crystal & symmetry & system & method & remark & result & experimental value \\
\hline
Mg$_2$HfGeO$_6$ & R3 & - & GW (G0W0@r²SCAN) & - & calculated electronic band gap 6.6 eV & - \\
CaMgIn & P31m & neutral magnesium on the indium site (MgIn) (next to 3 Ca and 6 Mg), 27-atom cell & r²SCAN & - & near-Fermi-level density of states (DOS, window half-width ≈ 0.4 eV) 0.530 states/eV per atom & - \\
WPtNi$_2$ & I$\bar{4}$m2 & neutral tungsten on the nickel site (WNi) (site 2 of 2), 36-atom cell & GGA-PBEsol & - & near-Fermi-level density of states (DOS, window half-width ≈ 0.4 eV) 0.729 states/eV per atom & - \\
SrMgAg$_2$Ga$_2$ & P$\bar{3}$m1 & - & PET-OMat-S (machine-learned potential) & - & arithmetic mean of the Voigt and Reuss shear moduli 24.08 GPa; aggregate Young's modulus Y (VRH) 61.62 GPa; stiffness matrix element C11 97.44 GPa; stiffness matrix element C12 39.44 GPa; stiffness matrix element C13 23.60 GPa; stiffness matrix element C33 64.84 GPa & - \\
rock salt AgBr & - & neutral copper interstitial (Cu$_\text{i}$), 32-atom cell & r²SCAN & - & displacement d$_{max}$ of the most displaced host atom 0.210 Å & - \\
(100)-oriented MgGa$_2$GeO$_6$ surface & C2/c & 8.3 Å film & HSEsol & - & calculated direct gap E$_g$,dir 4.309 eV & - \\
PdNi5Se8 & I-4m2 & - & OFR2 & - & near-Fermi-level density of states (DOS, window half-width ≈ 0.4 eV) 0.605 states/eV per atom & - \\
CdZn$_3$Se$_3$Te & P3m1 & - & HISS & - & calculated electronic band gap 1.0 eV & - \\
Sr$_2$Pd$_4$PAs$_3$ & P$\bar{4}$m2 & neutral palladium on the arsenic site (PdAs) (4-fold site), 40-atom cell, from the pure elements & GGA-PBEsol & - & defect formation enthalpy ΔH$_f$ 1.3 eV & - \\
V4MoMn5 & P4/mmm & (110) surface, 4.0 Å film & r²SCAN & - & work function φ 4.6 eV & - \\
SrCa$_4$Bi$_2$O$_2$ & Pmm2 & - & SevenNet-0 (machine-learned potential) & - & arithmetic mean of the Voigt and Reuss shear moduli 20.67 GPa; aggregate Young's modulus Y (VRH) 53.75 GPa; Γ-point frequency of the computational cell's topmost phonon branch 362.6 cm⁻¹; mixing energy relative to Sr$_5$Bi$_2$O$_2$ and Ca$_5$Bi$_2$O$_2$ in the P4/mmm structure 4.873 meV atom⁻¹; VRH Poisson's ratio 0.300; longitudinal sound speed in the polycrystalline material 3.814 km/s & - \\
ScZn$_2$Ga & P4/mmm & - & HSE & - & near-Fermi-level density of states (DOS, window half-width ≈ 0.4 eV) 0.448 states/eV per atom & - \\
SrPbTe$_2$ & P$\bar{3}$1m & - & SevenNet-l3i5 (machine-learned potential) & - & Debye temperature (elastic) 155.6 K & - \\
Y$_3$Cu & P4/mmm & - & HSE & - & near-Fermi-level density of states (DOS, window half-width ≈ 0.4 eV) 1.034 states/eV per atom & - \\
(010)-oriented Ga$_5$PAs$_2$Sb$_2$ surface & Cm & 8.2 Å film & MACE-MPA-0 (machine-learned potential) & - & surface energy σ 0.5 J m-2 & - \\
Y$_6$AuSe$_5$ & C2/m & substitutional phosphorus impurity at the selenium site (PSe) (site 3 of 3), 6.67% P & GGA-PBEsol & - & near-Fermi-level density of states (DOS, window half-width ≈ 0.4 eV) 0.403 states/eV per atom & - \\
MnNi5 & Cmmm & (100) surface, 7.0 Å film & vdW-DF-cx & - & near-Fermi-level density of states (DOS, window half-width ≈ 0.2 eV) 1.575 states/eV per atom; largest local spin magnetic moment μ$_{spin}$ 3.878 Bohr magnetons & - \\
In4AlP4Sb & Cm & (11-20) surface, 6.3 Å film & r²SCAN+D3(BJ) & doubtful: it includes the strain energy of another functional's geometry & surface energy σ 0.8 J m-2 & - \\
CuInW$_2$O$_8$ & P2 & - & r²SCAN & - & cell parameter a 4.810 Å; cell length b 5.811 Å; c lattice constant 4.986 Å & - \\
(001)-oriented Cu$_4$MnTe$_4$ surface & I$\bar{4}$2m & 17.7 Å film & r²SCAN & - & work function φ 4.6 eV & - \\
AgHg$_2$AlTe$_4$ & I$\bar{4}$2m & - & r²SCAN & - & enthalpy of formation -0.3 eV atom⁻¹ & - \\
Ba$_2$SrAg$_3$O$_6$ & C2/m & - & r²SCAN & - & volume 16 Å³/atom & - \\
Sb$_4$SiSe$_8$ & F$\bar{4}$3m & - & TPSSh & - & strong optical absorption onset E$_{onset}$ at 10 μm⁻¹ 1.939 eV; R at 589 nm 38.94 %; refractive index at 589 nm 4.210; imaginary part of the refractive index at 589 nm 0.662; refractive index at 193 nm 1.101; imaginary part of the refractive index at 193 nm 1.915 & - \\
(001)-oriented YTiF$_6$ surface & Fm$\bar{3}$m & 12.4 Å film & HSE & doubtful & calculated electronic band gap 1.8 eV & - \\
(110)-oriented Zr$_4$TiZn surface & P4/mmm & 4.4 Å film & r²SCAN & - & surface energy σ 1.5 J m-2 & - \\
Sc$_2$S$_3$ & R$\bar{3}$c & - & HISS & - & calculated electronic band gap 3.1 eV & Sc2S3 (Fddd): band gap 2.8 eV \\
(110)-oriented Mg$_4$NbPd$_5$ surface & P4/mmm & 8.3 Å film & r²SCAN+rVV10 & doubtful: it includes the strain energy of another functional's geometry & surface energy σ 1.6 J m-2 & - \\
Sn$_3$Ge$_5$Se$_3$Te$_5$ & Pm & neutral selenium on the tin site (SeSn) (site 2 of 3), 32-atom cell, from the pure elements & optB88-vdW & doubtful: it includes the strain energy of another functional's geometry & defect formation enthalpy ΔH$_f$ 0.9 eV & - \\
TiS$_2$ & P6$_3$mc & free-standing 2D crystal, 5 layers & DFT-LDA & - & near-Fermi-level density of states (DOS, window half-width ≈ 0.2 eV) 0.206 states/eV per atom & - \\
Ti4NbGa3 & I4/mmm & - & r²SCAN & - & volume 16 Å³/atom & - \\
Hf$_4$ZrTiN$_6$ & P3 & neutral titanium on the hafnium site (TiHf) (site 1 of 2), 36-atom cell & HSE & - & near-Fermi-level density of states (DOS, window half-width ≈ 0.4 eV) 0.232 states/eV per atom & - \\
(10$\bar{1}$0)-oriented Zr$_3$Ir$_2$RhAl$_3$ surface & P$\bar{6}$2m & 12.2 Å film & HSE & - & near-Fermi-level density of states (DOS, window half-width ≈ 0.2 eV) 0.557 states/eV per atom & - \\